Simulation summary

DFT-r2SCAN run on PdTl2F6 (Fm-3m), -0.75% uniaxial strain along [110] finished: volume = 17 Å³ per atom